indium zinc oxide (amorphous, 5 In per 1 Zn), O atom (bonded to 3 In; 3.26 Å from the defect) at interstitial H (charge -1; as H on metal; nearest metals In at 1.9 Å, In at 1.9 Å, In at 2.1 Å, In at 3.0 Å and In at 3.2 Å); r²SCAN (remark: such values missed their lab check; a learned potential made the glass; usually not the lowest form at this charge); NQCC C_Q for ¹⁷O: 5.13 MHz; quadrupolar asymmetry: 0.36
monoclinic hafnium oxide, missing hafnium atom, net spin 1 μB at charge -1 and 0 μB at charge -2, in a metastable form at charge -1; HISS (remark: one charge is never the lowest (negative U); such values missed their lab check); reorganization energy in charge state -1, from the optimized geometry of charge state -2: 1.67 eV; Huang–Rhys factor S for relaxation in charge state -1 from the geometry of charge state -2: 48; effective phonon energy at charge -1, -1/-2 configuration coordinate: 31 meV; reorganization energy in charge state -2, from the optimized geometry of charge state -1: 1.72 eV; Huang–Rhys factor S for relaxation in charge state -2 from the geometry of charge state -1: 49; effective phonon energy at charge -2, -1/-2 configuration coordinate: 32 meV
OH-terminated α-cristobalite SiO2(101) bearing 4.9 single Si–OH groups per square nanometer, O atom (in C4H10AlO4; bonded to C and O) of the adsorbed product of the step O-AlMe(OiPr)* + O3 → O-AlMe(OCMe2-OOOH)* (earlier: AlMe2(OiPr) monomer binds at O-H and loses Me as CH4), coverage 0.61 per nm²; r2SCAN+rVV10 (remark: the product may have lower forms); length of the O–C bond: 1.44 Å; O–O bond length: 1.44 Å; z − z(top heavy atom of the adsorbate-free surface): 2.4 Å
near-interface interstitial H atom in the pseudomorphic Al0.5Ga0.5N-on-GaN(0001) stack, 2.4 Å into the Al0.5Ga0.5N from interface 1, the Ga face, (0001), of GaN against Al0.5Ga0.5N, bonded to 1 N at charge +1, bonded to 2 Al + 1 Ga at charge -1; HSE06 (remark: one site in one model; a metastable level; this method missed its lab check); vertical trap level above E_V of GaN, charge state 0 → -1: 3.11 eV; lattice relaxation energy following the vertical 0 → -1 transition: 1.21 eV; vertical trap level above E_V of GaN, charge state -1 → 0: 0.87 eV; lattice relaxation energy following the vertical -1 → 0 transition: 1.04 eV; ΔQ = (Σ m_i ΔR_i²)^½ between charge states 0 and -1: 1.8 amu^½ Å
amorphous InGaZnO4, O atom (bonded to 1 In and 3 Ga; 2.81 Å from the defect) at an O vacancy holding one H (charge +1; as H on metal; the missing O was bonded to 1 In, 1 Ga and 1 Zn; nearest metals Ga at 2.0 Å, In at 2.3 Å, Zn at 2.5 Å, Ga at 2.8 Å and Ga at 3.2 Å); LAK on r2SCAN geometries (remark: such values missed their lab check; a learned potential made the glass); NQCC C_Q for ¹⁷O: 2.78 MHz
Si(100)-(2×1), with one H on each dimer atom, reaction Si-H* + SiH(NMe2)3 → Si-SiH(NMe2)2* + HNMe2 (ligand exchange on a hydrogen-ended surface), 1.18 nm² cell; r2SCAN+rVV10; d(H–N) at the TS (bond formed): 1.02 Å; R(Si-Si) in the transition-state geometry, new bond: 2.80 Å; d(Si–H) at the TS (bond cleaved): 2.51 Å; d(Si–N) at the TS (bond cleaved): 1.99 Å; lower bound on ν‡ (imaginary mode, absolute value): 47 cm⁻¹
surface reaction MoOCl3(ads) → MoCl3(ads) + O(ads) on the Mo/N-terminated (001) plane of β-Mo2N; harmonic transition-state theory on r2SCAN+rVV10//rev-vdW-DF2 (remark: the same calculation in rev-vdW-DF2 missed its lab check on barriers; it probably has a faster way to split); log₁₀ of the forward rate constant k_f (s⁻¹) at 200 °C: -5.0; log₁₀ of the forward rate constant k_f (s⁻¹) at 300 °C: -1.7; log₁₀ of the forward rate constant k_f (s⁻¹) at 400 °C: 0.6; common logarithm of the rate constant of the back reaction in s⁻¹ per site, at 300 °C and unit coverages: 6.1; base-10 logarithm of the reactive sticking coefficient at 300 °C: 0.0
amorphous multicomponent oxide with In, Ga and Zn cations in a mole ratio of 5:1:6, O atom (bonded to 4 Zn; 3.60 Å from the defect) at interstitial H (charge -1; as a hydroxyl; nearest metals Zn at 2.3 Å, Zn at 2.3 Å, Zn at 2.5 Å, In at 2.6 Å and Ga at 2.7 Å); HSE06 on r2SCAN geometries (remark: such values missed their lab check; a learned potential made the glass; it may ionize in a larger cell; metals trap two of the electrons, and in HSE06 such forms are almost never as stable as charge +1; includes a lasting rearrangement of the glass); NQCC C_Q for ¹⁷O: 1.90 MHz
(2×2)-O/Ru(0001) (0.25 ML, hcp hollow), surface Ru atom (bonded to 9 Ru, and to O of the adsorbate; 1.1 Å below the adsorbate-free surface's top heavy atom) beside intact adsorbed MoOCl4, coverage 0.99 per nm²; r2SCAN+rVV10 (remark: at best metastable, as a reacted form is lower); min. Ru-Ru bond distance: 2.62 Å; maximum bond distance r_max(Ru–Ru): 2.73 Å; length of the Ru-O bond to the adsorbed species: 2.13 Å
oxygen vacancy (V_O) close to the interface between amorphous Al2O3 and amorphous InGa3Zn2O8, 0.7 Å into the amorphous Al2O3 from interface 1, at a site bonded to 3 Al; TASK (remark: one site in one model; shallow levels aren't counted; a lower structure may be missing); q for E_VBM ≤ E_F ≤ E_CBM in a-InGa3Zn2O8: 2 e
gaseous Al(nBu)Cl2, name: butyldichloroaluminium; r2SCAN-D4//ωB97X-D3(BJ); adiabatic ionization potential: 8.85 eV
Mo [Im-3m], interstitial F at the coherent twin boundary on (112); r²SCAN; net atomic charge of F from Bader analysis, lowest-energy site in the fault: -0.84 e; d_min(F–X) at the minimum-energy site in the fault, X = any neighbouring atom: 2.084 Å; Bader charge on F in the bulk-like region far from the fault: -0.82 e; shortest interatomic distance to F at a site far from the fault: 2.025 Å; relaxation volume far from the fault: 11.7 Å³